Crystal, Symmetry, Method, Remark, Energy difference ΔE with respect to the C2 arrangement having 38% dissimilar-atom pairs [meV/atom]
Hg₃STe₂, "P1, #1", MS0, doubtful: it includes the strain energy of another functional's geometry, 4.732